Calculated properties

compound & case & theory & remark & electron affinity (EA) [eV] \\
\hline
Al6Te3Se2S & sheet & WC & doubtful & 3.77 \\